DFT results

| Crystal | System | Functional | Carbon-13 contact hyperfine coupling [MHz] | Dipolar ¹³C hyperfine coupling constant T (A∥ = a_iso + 2T) [MHz] | Atomic spin population (Voronoi partitioning) [electrons] | Spin-up minus spin-down s occupation in the atom's PAW sphere [electrons] | Atomic p spin population ρp (PAW sphere) [electrons] |
|---|---|---|---|---|---|---|---|
| 4H-silicon carbide | defect pair of a substitutional vanadium impurity at the Si site and a C vacancy, 4H polytype, charge +1, spin 1, on the hexagonal site of C and the hexagonal site of Si, about C3v symmetry, nucleus: C with 3 Si at 1.86 to 1.89 Å and 1 V at 2.01 Å, 2.01 Å from the atom with the most spin, mean of 3 alike | DFT-HSE06 | -15.1 | 0.33 | -0.029 | -0.005 | -0.031 |